DFT results

Within DFT-HSE06, a substitutional Mn impurity at the In site (Mn$_{In}$) in InGdO$_3$ [P6$_3$cm] (substitution level 1/6) (remark: doubtful: it includes the strain energy of another functional's geometry) is found to have an energy of substitution of -0.69 eV.
A substitutional As impurity at the Sb site (As$_{Sb}$) in enargite-type Cu$_3$SbS$_4$ (substitution level 1/4) was studied in r²SCAN+SOC (remark: doubtful: it includes the strain energy of another functional's geometry), where its energy of substitution equals 0.20 eV.
A substitutional Hg impurity at the Ga site (Hg$_{Ga}$) in Ga$_2$Ti$_6$N [P4/mmm] (substitution level 1/8) was studied in DFT-PBEsol, where its energy of substitution equals 0.48 eV.
Within r²SCAN+D3(BJ), a substitutional As impurity at the Ge site (As$_{Ge}$) in PtPdGe [P6$_3$mc] (substitution level 1/12) (remark: doubtful: it includes the strain energy of another functional's geometry) is found to have an energy of substitution of 0.46 eV.
A substitutional Sn impurity at the Al site (Sn$_{Al}$) (5-fold site) in Al$_3$Pt$_4$Ca$_2$Si [P$\bar{4}$m2] (substitution level 1/12) was studied in DFT (LDA) (remark: doubtful: it includes the strain energy of another functional's geometry), where its energy of substitution equals 0.96 eV.
Within r²SCAN+SOC, Sb substituting for P (site 2 of 2) in Al3NPAs [P1] (1 in 8) (remark: doubtful: it includes the strain energy of another functional's geometry) is found to have an energy of substitution of 2.18 eV.
Pd substituting for Au (site 1 of 5) in Au5In9Sn [Cm] (1 in 15) was studied in OFR2 (remark: doubtful: it includes the strain energy of another functional's geometry), where its energy of substitution equals -0.48 eV.
Within DFT-r2SCAN, a substitutional La impurity at the Sr site (La$_{Sr}$) in Ca$_4$Sr$_4$Ba$_5$ [P$\bar{1}$] (substitution level 1/8) is found to have an energy of substitution of 0.51 eV.
A substitutional W atom (W$_{Fe}$) in bcc Fe [Im$\bar{3}$m] (substitution level 1/32) was studied in DFT-PBEsol, where its energy of substitution equals 0.00 eV.
Within DFT-PBEsol, Ga substituting for Mg in MgTe [F-43m] (1 in 16) is found to have an energy of substitution of 1.96 eV.
Within DFT-HSE06, a substitutional Al impurity at the Cd site (Al$_{Cd}$) (next to 2 S and 2 Se) in ZnCd$_5$S$_4$Se$_2$ [Pmm2] (substitution level 1/20) is found to have an energy of substitution of 0.29 eV.
Within SOGGA, a substitutional Te impurity at the Ir site (Te$_{Ir}$) in IrBa$_2$O$_4$ [I4/mmm] (substitution level 1/5) (remark: doubtful: it includes the strain energy of another functional's geometry) is found to have an energy of substitution of -1.20 eV.
A substitutional Cu impurity at the Ti site (Cu$_{Ti}$) in L12 Al$_3$Ti (substitution level 1/8) was studied in DFT-HSE06, where its energy of substitution equals 1.63 eV.
Within DFT-HSE06, a substitutional As impurity at the P site (As$_{P}$) in Ba$_5$SbP$_2$ [Fmmm] (substitution level 1/8) (remark: doubtful: it includes the strain energy of another functional's geometry) is found to have an energy of substitution of -0.22 eV.
Na substituting for Ba in BaCoSO [P21/m] (1 in 8) was studied in BEEF-vdW (remark: doubtful: it includes the strain energy of another functional's geometry), where its energy of substitution equals 2.79 eV.
A substitutional Al impurity at the Si site (Al$_{Si}$) in Mo$_2$CeCSi$_2$ [P4/mmm] (substitution level 1/8) was studied in r²SCAN+D3(BJ)-ATM, where its energy of substitution equals 0.66 eV.